We ran hybrid DFT (HSE06) on Ti4CoNiAl5 (Pm) and found that its E_f is -0.40 eV/atom.

When CuAuO2 (P63/mmc) is calculated with r2SCAN+D4 (remark: doubtful: it includes the strain energy of another functional's geometry), the E_f is -0.51 eV/atom.

We ran SevenNet-0 (machine-learned potential) on Y3Ir2In4 (P-6) and found that its E_f is -0.66 eV/atom.

When Au2SnBi (Pmmn) is calculated with DFT-PBEsol, the E_f is -0.14 eV/atom.